We ran PBE on a two-dimensional (2D) nanosheet of BiSbSe4Sn and found that its average nearest-neighbor distance ⟨dNN⟩ is 2.914 Å, its vertical height h between the lowest and highest atoms is 10.51 Å, its lattice parameter a is 4.165 Å and its average Se-site bond length (first coordination sphere) is 2.978 Å.
When Al3Cu (R-3m) (+1.5% biaxial strain in the (11-20) plane, other dimensions held) is calculated with PBE, the average nearest-neighbor distance ⟨dNN⟩ is 2.681 Å, the d_min(Cu–first shell) is 2.630 Å and the d_max from Cu to its first coordination shell is 2.865 Å.
We ran PBE on C6Hf2Ta3W (C2) (+2% uniaxial strain along [100], other dimensions held) and found that its average nearest-neighbor distance ⟨dNN⟩ is 2.240 Å, its d_min(C–first shell) is 2.223 Å and its d_max from C to its first coordination shell is 2.302 Å.
We ran PBEsol on Hf3ZrO8 (I-42m) (+3% uniaxial strain along [001], other dimensions held) and found that its average nearest-neighbor distance ⟨dNN⟩ is 2.061 Å, its d_min(O–first shell) is 2.054 Å and its d_max from O to its first coordination shell is 2.652 Å.